DFT results

SiO₂(101) (α-cristobalite, 4.9 single silanols/nm²), band of the Si-O stretch of OH bonded to Si (mixed with the motion of the slab's own bonds; 3 modes per cell) at the reacting site after the step Ga-O-H* + HfCl4 → Ga-O-HfCl3* + HCl (earlier: GaMe3 binds at O-H and loses Me as CH4, then H2O replaces the grafted group's Me with OH, releasing CH4 (twice)), 1.6 nm² cell by r²SCAN+rVV10 (remark: such values missed their lab check in r2SCAN+rVV10; the product may have lower forms) -> harmonic wavenumber of the band's lowest mode 955 cm-1, harmonic wavenumber of the band's highest mode 970 cm-1